DFT results

When Hf₈PdGe₄Te₈ (P3m1) is calculated with r2SCAN, the net spin moment is 0.00 Bohr magnetons per atom.
We ran r2SCAN on Co₈FeSc₃ (R3m) and found that its net spin moment is 1.10 Bohr magnetons per atom.
We ran r2SCAN on Zn₃Ge₇P₆ (I-43m) and found that its net spin moment is 0.00 Bohr magnetons per atom.
We ran r2SCAN on NbSn₃OF₁₁ (P1) and found that its net spin moment is 0.00 Bohr magnetons per atom.
We ran r2SCAN+rVV10 on Mg₂Sb₃I (C2/c) and found that its net spin moment is 0.00 Bohr magnetons per atom.
When Mg6PtO8 (Cmcm) is calculated with HSE06, the net spin moment is 0.00 Bohr magnetons per atom.
We ran HSE06 on Pb₅O₈ (C2/m) and found that its net spin moment is 0.00 Bohr magnetons per atom.
We ran r2SCAN0 on Ca₂Sr₄Ba₂CsH₅S₆ (I4/mmm) and found that its net spin moment is 0.00 Bohr magnetons per atom.
We ran r2SCAN on Pd₃Te (Cmcm) and found that its net spin moment is 0.00 Bohr magnetons per atom.
When VZrSi (P4/nmm) is calculated with r2SCAN (remark: the magnetic order is undecided), the net spin moment is 0.00 Bohr magnetons per atom.
We ran r2SCAN on Ru₂FrP₂ (Amm2) and found that its net spin moment is 0.00 Bohr magnetons per atom.
We ran HSE06 on Pa₂CdO₆ (P-31m) and found that its net spin moment is 0.00 Bohr magnetons per atom.
When W2AlSi3 (P4mm) is calculated with r2SCAN, the net spin moment is 0.00 Bohr magnetons per atom.
When Sn₅Mg₃O₁₃ (P-1) is calculated with BEEF-vdW, the net spin moment is 0.00 Bohr magnetons per atom.
We ran r2SCAN on ThBe13 (Fm-3c) and found that its net spin moment is 0.00 Bohr magnetons per atom.
We ran HSE06 on smithsonite (ZnCO₃) and found that its net spin moment is 0.00 Bohr magnetons per atom.
We ran r2SCAN on Ta₂BaO₆ (P6₃/mcm) and found that its net spin moment is 0.00 Bohr magnetons per atom.
When SiSe (Cmc2₁) is calculated with vdW-DF-cx, the net spin moment is 0.00 Bohr magnetons per atom.
When SnGe2S5 (P41212) is calculated with PBEsol, the net spin moment is 0.00 Bohr magnetons per atom.
When Be₂BPN₄ (I-4) is calculated with PBEsol, the net spin moment is 0.00 Bohr magnetons per atom.
When Rb3Li2ZnAsTe2 (Pmmn) is calculated with HSE06+D3, the net spin moment is 0.00 Bohr magnetons per atom.
We ran r2SCAN on NbCuO₄ (I4₁md) and found that its net spin moment is 0.00 Bohr magnetons per atom.
We ran r2SCAN+U on Ba₇LaCu₄CO₃₂As₇ (Pm) and found that its net spin moment is 0.00 Bohr magnetons per atom.
When CdSnO2(OH)2 (Cm) is calculated with r2SCAN, the net spin moment is 0.00 Bohr magnetons per atom.
We ran HSEsol on Al₇BeAg₇CaTe₁₆ (P2) and found that its net spin moment is 0.00 Bohr magnetons per atom.
We ran r2SCAN on PdNi₂Ta (P2₁/m) and found that its net spin moment is 0.00 Bohr magnetons per atom.
We ran r2SCANh on Be15NiSe16 (C2/m) and found that its net spin moment is 0.00 Bohr magnetons per atom.
We ran r2SCAN+rVV10 on MgSi30As34 (C2/m) and found that its net spin moment is 0.00 Bohr magnetons per atom.
We ran r2SCAN on YIr4B4 (P42/n) and found that its net spin moment is 0.00 Bohr magnetons per atom.
When Sn₂CdMgAs₄ (I-4) is calculated with HSEsol, the net spin moment is 0.00 Bohr magnetons per atom.
When AlSiTe (R-3m) is calculated with r2SCAN+D4, the net spin moment is 0.00 Bohr magnetons per atom.
We ran r2SCAN+U on Mn₂Ni₉Zn₁₁Li₂O₂₄ (P-3m1) (remark: the magnetic order is undecided) and found that its net spin moment is 0.04 Bohr magnetons per atom.